Computed values

compound & functional & closest B(ads)–Mo(surf) contact [Å] & closest H(ads)–Mo(surf) contact [Å] & closest N(ads)–Mo(surf) contact [Å] & B–H bond length in the adsorbate [Å] & B–N bond length in the adsorbate [Å] & d$_{max}$(N-C) within the adsorbate [Å] \\
\hline
BHN(CH3)2 adsorbed on Mo(321) & rev-vdW-DF2 & 2.26 & 1.83 & 2.25 & 1.34 & 1.53 & 1.48 \\